PET-MAD-S 1.6 (machine-learned potential) gives Ga4Sb3As (P-43m, #215) a Hill shear modulus of 31.84 GPa, a VRH Young's modulus of 79.42 GPa, an alloy formation enthalpy from the F-43m parent compounds GaSb and GaAs of 18.48 meV atom⁻¹, a VRH Poisson's ratio of 0.247, a HV (empirical estimate) of 4.808 GPa and a polycrystalline longitudinal elastic wave velocity vl of 4.165 km/s.
DFT (PBEsol) gives SnRbCsCl6 (F-43m, #216) a Hill shear modulus of 6.48 GPa, a VRH Young's modulus of 16.41 GPa, a highest zone-center phonon frequency of the computed cell of 296.4 cm⁻¹, an alloy formation enthalpy from the Fm-3m parent compounds Rb2SnCl6 and Cs2SnCl6 of 1.459 meV atom⁻¹, a VRH Poisson's ratio of 0.268 and a polycrystalline longitudinal elastic wave velocity vl of 2.447 km/s.
PET-MAD-S 1.6+D3(BJ) (machine-learned potential) predicts that Bi2Sb2Se3Te3 (C2/m) has a Hill shear modulus of 17.94 GPa, a VRH Young's modulus of 45.50 GPa, a highest zone-center phonon frequency of the computed cell of 182.5 cm⁻¹, an alloy formation enthalpy from the C2/m parent compounds Sb4Se3Te3 and Bi4Se3Te3 of -5.405 meV atom⁻¹ and a VRH Poisson's ratio of 0.268.
SevenNet-0+D3(BJ) (machine-learned potential) predicts that AlInGa4As6 (Cm) has a Hill shear modulus of 24.92 GPa, a VRH Young's modulus of 66.03 GPa, a highest zone-center phonon frequency of the computed cell of 307.2 cm⁻¹ and an alloy formation enthalpy from the Imm2 parent compounds InGa2As3 and AlGa2As3 of 1.781 meV atom⁻¹.
MACE-MPA-0 (machine-learned potential) predicts that ZnHgCdTe3 (Imm2, #44) has a Hill shear modulus of 14.84 GPa and a VRH Young's modulus of 39.36 GPa.
MACE-MPA-0 (machine-learned potential) predicts that PdPtSi (I-4m2, #119) (remark: doubtful) has a Hill shear modulus of 48.81 GPa, a VRH Young's modulus of 133.3 GPa, an elastic modulus C11 of 234.2 GPa, an elastic modulus C12 of 130.7 GPa, an elastic modulus C44 of 46.96 GPa and a VRH Poisson's ratio of 0.365.
PET-OMat-S (machine-learned potential) gives NiCuAl2 (P4/mmm) a Hill shear modulus of 55.80 GPa, a VRH Young's modulus of 147.4 GPa, an elastic modulus C11 of 170.0 GPa, an elastic modulus C12 of 123.2 GPa, an elastic modulus C13 of 121.0 GPa and an elastic modulus C33 of 163.5 GPa.
Stillinger-Weber (force field) gives Zn5S3SeTe (Imm2) a Hill shear modulus of 28.38 GPa, a VRH Young's modulus of 76.75 GPa, a VRH Poisson's ratio of 0.352, a polycrystalline longitudinal elastic wave velocity vl of 5.146 km/s, an isotropic aggregate VS of 2.458 km/s and a Debye characteristic temperature from elastic data of 292.6 K.
PET-OMat-S (machine-learned potential) gives NiPtPdCo (Pm, #6) a Hill shear modulus of 85.14 GPa, a VRH Young's modulus of 218.4 GPa, a highest zone-center phonon frequency of the computed cell of 237.4 cm⁻¹, an alloy formation enthalpy from the Cmmm parent compounds CoPt2Ni and CoPd2Ni of -10.73 meV atom⁻¹, a VRH Poisson's ratio of 0.283 and a polycrystalline longitudinal elastic wave velocity vl of 4.633 km/s.
MEAM (force field) gives iron palladium (R-3m, #166) a Hill shear modulus of 47.57 GPa, a VRH Young's modulus of 130.5 GPa, an elastic modulus C11 of 292.7 GPa, an elastic modulus C12 of 161.7 GPa, an elastic modulus C13 of 114.7 GPa and an elastic modulus C33 of 203.1 GPa.
EAM (force field) predicts that Ni6PtFe (Fm-3m, #225) has a Hill shear modulus of 73.18 GPa, a VRH Young's modulus of 195.1 GPa, a highest zone-center phonon frequency of the computed cell of 312.8 cm⁻¹, an alloy formation enthalpy from the Pm-3m parent compounds PtNi3 and FeNi3 of -14.17 meV atom⁻¹, a VRH Poisson's ratio of 0.333 and a polycrystalline longitudinal elastic wave velocity vl of 5.084 km/s.
DFT (PBEsol) predicts that defect stannite In2HgTe4 has a Hill shear modulus of 14.60 GPa, a VRH Young's modulus of 37.32 GPa, an elastic modulus C11 of 41.20 GPa, an elastic modulus C12 of 25.91 GPa, an elastic modulus C13 of 20.21 GPa and an elastic modulus C33 of 38.34 GPa. Experimentally, it has a C11 of 43.1 GPa (defect stannite, single crystal, 77 K, ultrasonic), a C12 of 25.4 GPa (defect stannite, single crystal, 77 K or room temperature, ultrasonic pulse superposition), a C13 of 21.8 GPa (defect stannite, single crystal, 77 K, ultrasonic) and a C33 of 44.7 GPa (defect stannite, single crystal, 77 K or room temperature, ultrasonic pulse superposition).
DFT (PBEsol) gives In3GaSb2P2 (Cmm2) (remark: doubtful) a Hill shear modulus of 27.07 GPa, a VRH Young's modulus of 69.77 GPa, a VRH Poisson's ratio of 0.288, a HV (empirical estimate) of 4.088 GPa, a polycrystalline longitudinal elastic wave velocity vl of 4.151 km/s and an isotropic aggregate VS of 2.263 km/s.
SevenNet-0 (machine-learned potential) gives KCsPO3F (Pnma, #62) a Hill shear modulus of 9.03 GPa, a VRH Young's modulus of 23.70 GPa, a highest zone-center phonon frequency of the computed cell of 1110 cm⁻¹, an alloy formation enthalpy from the Pnma parent compounds K2PO3F and Cs2PO3F of 10.65 meV atom⁻¹, a VRH Poisson's ratio of 0.312 and a polycrystalline longitudinal elastic wave velocity vl of 3.169 km/s.
PET-OMAD-S (machine-learned potential) predicts that BiInBa2 (Amm2, #38) has a Hill shear modulus of 12.44 GPa, a VRH Young's modulus of 32.03 GPa, a VRH Poisson's ratio of 0.288, a polycrystalline longitudinal elastic wave velocity vl of 2.580 km/s, an isotropic aggregate VS of 1.409 km/s and a Debye characteristic temperature from elastic data of 137.2 K.
DFT (PBE) predicts that ZnHg2Te3 (Imm2, #44) (remark: doubtful) has a Hill shear modulus of 14.74 GPa, a VRH Young's modulus of 38.99 GPa and a VRH Poisson's ratio of 0.323.
MACE-MPA-0 (machine-learned potential) predicts that KNa4Ba (P-6m2) has a Hill shear modulus of 3.30 GPa, a VRH Young's modulus of 8.55 GPa, an elastic modulus C11 of 11.03 GPa, an elastic modulus C12 of 4.91 GPa, an elastic modulus C13 of 4.39 GPa and an elastic modulus C33 of 13.39 GPa.
GFN1-xTB (tight binding) gives InAlGa8As10 (P-4, #81) a Hill shear modulus of 25.85 GPa, a VRH Young's modulus of 67.55 GPa, a highest zone-center phonon frequency of the computed cell of 312.0 cm⁻¹ and an alloy formation enthalpy from the I-4 parent compounds Ga4AlAs5 and Ga4InAs5 of -5.030 meV atom⁻¹.
PET-OMat-S (machine-learned potential) predicts that Ti2WZrC4 (R-3m, #166) has a Hill shear modulus of 179.0 GPa, a VRH Young's modulus of 437.2 GPa, an elastic modulus C11 of 496.9 GPa, an elastic modulus C12 of 139.9 GPa, an elastic modulus C13 of 153.5 GPa and an elastic modulus C33 of 464.8 GPa.
DFT (PBEsol) gives AuRbIBr2 (P-1, #2) a Hill shear modulus of 5.03 GPa, a VRH Young's modulus of 13.49 GPa, a highest zone-center phonon frequency of the computed cell of 235.1 cm⁻¹, an alloy formation enthalpy from the C2/m parent compounds RbAuI3 and RbAuBr3 of -1.315 meV atom⁻¹, a VRH Poisson's ratio of 0.342 and a polycrystalline longitudinal elastic wave velocity vl of 1.960 km/s.
PET-OMat-S (machine-learned potential) gives CuNiTe2 (P-3m1) a Hill shear modulus of 21.81 GPa, a VRH Young's modulus of 60.22 GPa, an elastic modulus C11 of 120.6 GPa, an elastic modulus C12 of 74.66 GPa, an elastic modulus C13 of 65.01 GPa and an elastic modulus C33 of 106.9 GPa.
SevenNet-0 (machine-learned potential) predicts that ZnBe3O4 (Amm2, #38) has a Hill shear modulus of 78.96 GPa and a VRH Young's modulus of 204.6 GPa.
SevenNet-l3i5 (machine-learned potential) predicts that GaAlFeMnF10 (Cm, #8) has a Hill shear modulus of 37.94 GPa, a VRH Young's modulus of 98.98 GPa, a highest zone-center phonon frequency of the computed cell of 642.0 cm⁻¹ and an alloy formation enthalpy from the C2/m parent compounds MnFeGa2F10 and MnFeAl2F10 of 3.724 meV atom⁻¹.
PET-OMAD-S (machine-learned potential) gives Al2InYSc2N6 (P1, #1) a Hill shear modulus of 52.21 GPa, a VRH Young's modulus of 139.9 GPa, a highest zone-center phonon frequency of the computed cell of 704.9 cm⁻¹ and an alloy formation enthalpy from the Cc parent compounds ScInAlN3 and ScYAlN3 of 5.908 meV atom⁻¹.